Computed values

| crystal | space group | method | result |
|---|---|---|---|
| Mo2Ru4RhAl | R-3m | MACE-MPA-0 (machine-learned potential) | energy of formation -0.12 eV per atom |
| YInW2O8 | P-3m1 | HSE06 | calculated smallest direct gap 5.207 eV |